First-principles data

We ran a mean-field microkinetic model on rev-vdW-DF2 (worse than guessing on published processes) on thermal ALD of ruthenium films on the (0001) surface of ruthenium by successive exposures to [Ru(η4-C4H6)(η6-C6H5Et)], O₂ and CH₃OH (doses: 10 Pa for 2 s then 100 Pa for 10 s then 100 Pa for 10 s, with 5 s purges, PhEt: ethylbenzene) (remark: this model missed its lab check; the precursor already loosens a ligand as it lands; the model has no sink for the precursor's carbon, so any that stays limits growth; no growth of Ru, with solid RuO2 favoured; that may be false, as this functional puts deposition too far uphill) and found that its net growth per cycle (GPC) of Ru at 100 °C is 0.00 atoms/nm². When thermal ALD of RuSi on Ru/Si-terminated CsCl-type RuSi(110) from Ru(chd)(CO)3, then SiCl4, then H2 (doses: 10 Pa for 2 s then 100 Pa for 10 s then 100 Pa for 10 s, with 5 s purges, chd: 1,3-cyclohexadiene) is calculated with a mean-field microkinetic model on r2SCAN+rVV10//rev-vdW-DF2 (worse than guessing on published processes) (remark: this model missed its lab check; growth from the precursor alone may be false; the model has no sink for the precursor's carbon, so any that stays limits growth; some by-products' volatility is assumed; no growth of RuSi; that may be false, as this functional puts deposition too far uphill), the net growth per cycle (GPC) of Ru at 300 °C is 0.00 atoms/nm² and the net growth per cycle (GPC) of Si at 300 °C is 0.00 atoms/nm².